First-principles data

| formula | case | theory | remark | Hf 4f7/2 BE shift from the substrate signal [eV] |
|---|---|---|---|---|
| hydroxylated monoclinic HfO2(-111), with 2.3 terminal OH and 2.3 bridging OH per nm² | surface Hf atom (bonded to 7 O; 1.8 Å below the adsorbate-free surface's top heavy atom) beside reacted HCOOH (split into CHO2 (on Hf) and H (on O)), coverage 0.76 per nm² | HSE06 ΔSCF on r2SCAN+rVV10 geometries | its lab check passed, but had no case like this; other products may be lower; less sure for a transition metal in a compound | 0.20 |